First-principles data

With PBEsol, we obtain for migration of Re atoms through the bulk rhodium lattice (remark: the same calculation in r2SCAN missed its lab check; not relaxed in its magnetic state) a migration barrier of the pair of substitutional Re and a vacancy on Rh sites of 2.84 eV.